Calculated properties

Q: What does r2SCAN give for IrSrF6 (space group R-3)?
A: The zz component of the Ir electric-field-gradient tensor in its principal axis system is 46.2 ×10²¹ V/m² and the η_Q(Ir) is 0.00.

Q: What does r2SCAN give for Sr2MgPt2Al (space group Ibam)?
A: The spectral extent of optical hyperbolicity is 0.00 eV.

Task: estimate the r²SCAN+rVV10 result for Co2La6C (space group C2/m).
Answer: zz component of the Co electric-field-gradient tensor in its principal axis system 9.14 ×10²¹ V/m², η_Q(Co) 0.25, unsigned quadrupole coupling constant (QCC) of Co 92.8 MHz, highest pure quadrupole resonance frequency of cobalt 19.8 MHz, zz component of the C electric-field-gradient tensor in its principal axis system -1.26 ×10²¹ V/m² and η_Q(C) 0.15

Task: estimate the r²SCAN with HSE06 band edges result for a gadolinium atom occupying a silver lattice site (GdAg) in AgSrAsO4 (space group Cmcm) (equilibrated with the crystal's decomposition phases).
Answer: E_form at the VBM (q = +2) -0.79 eV

Q: What does r²SCAN+rVV10 with HSE06 band edges give for a manganese atom occupying an indium lattice site (MnIn) in InCdAgS3 (space group Cm) (at the allowed chemical potentials that minimize its formation energy)?
A: The defect formation energy at mid-gap is 0.45 eV.

Task: estimate the r2SCAN result for AuRh5Mg6 (space group Cmmm).
Answer: zz component of the Au electric-field-gradient tensor in its principal axis system -2.82 ×10²¹ V/m², η_Q(Au) 0.69, unsigned quadrupole coupling constant (QCC) of Au 37.3 MHz and highest pure quadrupole resonance frequency of gold 20.1 MHz

Q: What does r2SCAN give for In3AuLa3Ge2 (space group P-62m)?
A: The zz component of the Au electric-field-gradient tensor in its principal axis system is -4.99 ×10²¹ V/m² and the η_Q(Au) is 0.00.

Task: estimate the r2SCAN result for Cu2SiS3 (space group Cmc21) (remark: signs depend on the cell's orientation).
Answer: ionic Pockels tensor component r13^ion 0.10 pm/V and ionic Pockels tensor component r23^ion 0.02 pm/V

Task: estimate the r2SCAN result for BaAuGe2 (space group Cmcm).
Answer: unsigned quadrupole coupling constant (QCC) of Au 110 MHz and highest pure quadrupole resonance frequency of gold 55.1 MHz

Task: estimate the r2SCAN result for IrKRbF6 (space group P312).
Answer: unsigned on-site spin magnetic moment (Ir, w/ SOC) 0.06 μ_B

Task: estimate the r²SCAN+SOC result for hole carriers in PtSi3As2 (space group P1) (remark: The undoped crystal's own electrons and holes change the coefficient by 10 μV/K or more up to 10¹⁸ per cm³ at 600 K and up to 10¹⁹ at 900 K, and the second set's often at heavier doping and lower temperature too. Those values, of which some even have their sign reversed, hang on the gap, and on giving electrons and holes the same relaxation time. r2SCAN usually makes a gap too narrow. HSE06 gives these bands a gap of 0.76 eV).
Answer: thermopower at 900 K for a doping level of 1e+18 cm⁻³ -72 uV/K

Q: What does r²SCAN+rVV10 shifted to the HSE06 gap give for Rb2As3 (space group Fmmm)?
A: The direct optical absorption coefficient α at λ = 589 nm is 38 per μm.

Q: What does r²SCAN with HSE06 band edges give for the oxygen self-interstitial (O(i)) in tri-α-PbO2-type zinc tantalate (at the allowed chemical potentials that minimize its formation energy) (remark: further charges may be stable)?
A: The E_form at the VBM (q = +3) is -0.41 eV and the E_form at the VBM (q = +2) is 0.57 eV.

Q: What does r2SCAN give for Zn2HgLiF8 (space group Cmmm)?
A: The η_Q(Li) is 0.35, the zz component of the Hg electric-field-gradient tensor in its principal axis system is 15.7 ×10²¹ V/m² and the η_Q(Hg) is 0.95.

Task: estimate the r²SCAN+rVV10 shifted to the HSE06 gap result for SrGeSe3 (space group P2_1/c).
Answer: E_onset (direct absorption, α = 10/μm) 2.06 eV and direct optical absorption coefficient α at λ = 589 nm 12 per μm

Task: estimate the r2SCAN result for Pt2ZrGa (space group Cmcm).
Answer: zz component of the Pt electric-field-gradient tensor in its principal axis system 18.7 ×10²¹ V/m² and η_Q(Pt) 0.75

Q: What does r2SCAN give for MgCu2SiSeS3 (space group Cm)?
A: The per-axis rms displacement of Cu atoms from equilibrium at 298 K is 0.125 Å, the per-axis rms displacement of Mg atoms from equilibrium at 298 K is 0.115 Å, the per-axis rms displacement of Si atoms from equilibrium at 298 K is 0.085 Å, the per-axis rms displacement of Se atoms from equilibrium at 298 K is 0.095 Å and the per-axis rms displacement of S atoms from equilibrium at 298 K is 0.094 Å.

Q: What does HSE06+SOC give for conduction-band electrons in sodium octahydrotriborate (space group Pmn2_1)?
A: The peak thermoelectric power factor per relaxation time at room temperature is 10 ×10¹⁰ W/(m K² s), the peak thermoelectric power factor per relaxation time at 600 K is 23 ×10¹⁰ W/(m K² s) and the peak thermoelectric power factor per relaxation time at 900 K is 36 ×10¹⁰ W/(m K² s).

Q: What does r²SCAN+rVV10 give for BiBa8P4 (space group F-43m)?
A: The enthalpy of formation is -1.1 eV/atom.

Task: estimate the r²SCAN with HSE06 band edges result for a platinum substitutional (PtSi) in silicon (at the allowed chemical potentials that minimize its formation energy).
Answer: E_form at the VBM (q = 0) 1.81 eV

Q: What does r²SCAN+rVV10 give for gold-197 Mössbauer spectra of SnAu2BaSe4 (space group I222)?
A: The quadrupole splitting (QS) at the Au site is -4.27 mm/s, the zz component of the Au electric-field-gradient tensor in its principal axis system is -40.2 ×10²¹ V/m² and the η_Q(Au) is 0.08.

Q: What does G0W0 from r²SCAN, plus r²SCAN's shift by spin-orbit coupling give for silver iodate (space group Pca2_1) (geometry from r2SCAN plus rVV10 nonlocal correlation)?
A: The calculated band gap is 4.3 eV.
Measurements on it find a band gap of 3.4 eV (approximate value).

Task: estimate the HSE06+SOC result for hole carriers in CuNaO (space group I4/mmm) (remark: The holes are so heavy that they may hop rather than move in bands, which the calculation assumes).
Answer: peak thermoelectric power factor per relaxation time at room temperature 9.5 ×10¹⁰ W/(m K² s), peak thermoelectric power factor per relaxation time at 600 K 17 ×10¹⁰ W/(m K² s) and peak thermoelectric power factor per relaxation time at 900 K 24 ×10¹⁰ W/(m K² s)

Q: What does r2SCAN give for the 193Ir Mössbauer spectrum of Mn2Fe2NiIrGa2 (space group P-4m2)?
A: The quadrupole splitting (QS) at the Ir site is -0.73 mm/s, the zz component of the Ir electric-field-gradient tensor in its principal axis system is -4.72 ×10²¹ V/m² and the η_Q(Ir) is 0.12.